Formula, Space group, Functional, Total magnetic moment per atom [μB/atom]
Be₂BH₄F₃, C2, r²SCAN+rVV10, 0.00
Co₁₀FeMn₄Ge₅, I4/m, DFT (r2SCAN), 1.30